DFT results

crystal  space group  theory  remark  result
Ag4InSnSb2  P-4m2  PET-MAD-S 1.6 (machine-learned potential)  -  elastic stiffness constant C11 57.45 GPa; elastic stiffness constant C12 50.61 GPa; elastic stiffness constant C13 39.06 GPa; elastic stiffness constant C33 53.91 GPa; elastic stiffness constant C44 7.94 GPa
PbHgSSe  R-3m  PET-MAD-S 1.6 (machine-learned potential)  -  elastic stiffness constant C11 68.28 GPa; elastic stiffness constant C12 62.76 GPa; elastic stiffness constant C13 44.95 GPa; elastic stiffness constant C33 83.90 GPa; elastic stiffness constant C44 -1.21 GPa
scheelite LuNbO4  -  PET-OMat-S (machine-learned potential)  -  elastic stiffness constant C11 267.5 GPa; elastic stiffness constant C12 120.0 GPa; elastic stiffness constant C13 71.06 GPa; elastic stiffness constant C33 212.7 GPa; elastic stiffness constant C44 29.62 GPa
LiNbSe3  R-3  MACE-MPA-0 (machine-learned potential)  -  elastic stiffness constant C11 16.16 GPa; elastic stiffness constant C12 4.73 GPa; elastic stiffness constant C13 9.85 GPa; elastic stiffness constant C33 40.03 GPa; elastic stiffness constant C44 0.06 GPa
Ni2Ir4GaAl  P4/mmm  DFT-PBEsol  -  elastic stiffness constant C11 435.1 GPa; elastic stiffness constant C12 101.5 GPa; elastic stiffness constant C13 242.1 GPa; elastic stiffness constant C33 295.8 GPa; elastic stiffness constant C44 167.3 GPa; ν_VRH 0.355
Ba2NiPtS6  P3m1  PET-OMAD-S (machine-learned potential)  -  elastic stiffness constant C11 80.70 GPa; elastic stiffness constant C12 32.52 GPa; elastic stiffness constant C13 15.12 GPa; elastic stiffness constant C33 24.57 GPa; elastic stiffness constant C44 -10.06 GPa
Fe4Ir8In3Ga  Pm-3m  MACE-MPA-0 (machine-learned potential)  -  elastic stiffness constant C11 207.8 GPa; elastic stiffness constant C12 216.1 GPa; elastic stiffness constant C44 113.5 GPa
Ti8ZnC4  I4/m  PET-OMAD-S (machine-learned potential)  -  elastic stiffness constant C11 80.05 GPa; elastic stiffness constant C12 226.2 GPa; elastic stiffness constant C13 71.03 GPa; elastic stiffness constant C33 318.4 GPa; elastic stiffness constant C44 91.50 GPa
Sc3O4Br  P4/mmm  DFT-HSE06  doubtful: the cell is unstable against strain in DFT  elastic stiffness constant C11 235.0 GPa; elastic stiffness constant C12 92.50 GPa; elastic stiffness constant C13 15.47 GPa; elastic stiffness constant C33 106.2 GPa; elastic stiffness constant C44 -18.04 GPa
Ag2ReF6  P-3m1  DFT-r2SCAN  doubtful: the cell is unstable against strain in DFT  elastic stiffness constant C11 88.83 GPa; elastic stiffness constant C12 55.37 GPa; elastic stiffness constant C13 47.36 GPa; elastic stiffness constant C33 72.41 GPa; elastic stiffness constant C44 -1.76 GPa
Ag2HfSO6  R3  SevenNet-l3i5 (machine-learned potential)  -  elastic stiffness constant C11 -168.6 GPa; elastic stiffness constant C12 302.6 GPa; elastic stiffness constant C13 13.00 GPa; elastic stiffness constant C33 58.11 GPa; elastic stiffness constant C44 -191.3 GPa
CoAg6  R-3m  EAM (force field)  -  elastic stiffness constant C11 147.0 GPa; elastic stiffness constant C12 82.87 GPa; elastic stiffness constant C13 61.41 GPa; elastic stiffness constant C33 168.5 GPa; elastic stiffness constant C44 10.28 GPa